First-principles data

| Crystal | Symmetry | Theory | Result |
|---|---|---|---|
| Na4SnO4 | P-1 | HSE | calculated E_g (direct) 3.77 eV; calculated E_g (with SOC) 3.77 eV; calculated smallest same-k valence-to-conduction gap with SOC 3.77 eV |
| tetragonal SrEuCu2Se2F2 | No. 99 | r²SCAN | m(Eu) 6.74 Bohr magnetons |
| LaAuPb | P63/mmc | r²SCAN | resistivity–mean free path product along the worst axis 142 ×10⁻¹⁶ Ω m² |
| tetragonal Sr2NiAuN | No. 123 | r²SCAN | 450 nm reflectance 45 %; 550 nm reflectance 47 %; 633 nm reflectance 47 %; 650 nm reflectance 47 % |